{"formula": "Mo6SbS8", "sg": "R-3", "case": "+4.5% biaxial strain in the (0001) plane", "xc": "rev-vdW-DF2", "electronic density of states near the Fermi level (within about 0.4 eV) [states/eV per atom]": 0.509}
{"formula": "Hg3ZnSeTe3", "sg": "R3m, no. 160", "xc": "PET-MAD-S 1.6 (machine-learned potential)", "elastic stiffness c44 [GPa]": 6.48, "Poisson's ratio ν_H in the Hill approximation": 0.381, "longitudinal sound speed in the polycrystalline material [km/s]": 2.791, "shear sound speed (polycrystalline) [km/s]": 1.225, "Debye temperature from elastic constants [K]": 129.5}
{"formula": "SiGe", "sg": "Pmma, no. 51", "case": "-2.4% uniaxial strain along [001]", "xc": "DFT (PBE)", "calculated lowest direct bandgap [eV]": 0.493}
{"formula": "CdScInO4", "sg": "R3m, no. 160", "case": "+3% uniaxial strain along [0001], other dimensions held", "xc": "DFT (PBE)", "harmonic average of the effective mass of holes over crystal directions [m_e]": 2.258, "E(ε) − E(0) [meV/atom]": 8.234, "uniaxial stress σ (positive in tension) [GPa]": 6.079}
{"formula": "FePt2Ni", "sg": "P4/mmm, no. 123", "case": "+1% biaxial strain in the (110) plane", "xc": "DFT (PBE)", "volume per atom [A^3/atom]": 13.9}
{"formula": "Na6SiWO8", "sg": "P2", "case": "+1% biaxial strain in the (100) plane, other dimensions held", "xc": "DFT (r2SCAN)", "conduction-band effective mass [m_e]": 3.80}
{"formula": "TiHf2NbO8", "sg": "Cmmm, no. 65", "case": "+1.6% biaxial strain in the (001) plane", "xc": "DFT (PBEsol)", "magnetization M [μB per atom]": 0.07}
{"formula": "Cd6S5Se", "sg": "Cm, no. 8", "xc": "RPBE", "harmonic average of the effective mass of holes over crystal directions [m_e]": 0.348}
{"formula": "Pb2GaTaN4", "sg": "P4mm, no. 99", "case": "at 9 GPa", "xc": "HSE06@PBE", "calculated lowest direct bandgap [eV]": 1.280}
{"formula": "InTe", "case": "2D slab", "xc": "DFT (LDA)", "calculated lowest direct bandgap [eV]": 1.721}
{"formula": "SnGeSi2O8", "sg": "P2/m, no. 10", "xc": "WC", "calculated band-gap energy [eV]": 2.08}
{"formula": "LiPTeO6", "sg": "Imma, no. 74", "xc": "r²SCAN+D3(BJ)-ATM", "conduction-band effective mass [m_e]": 0.52}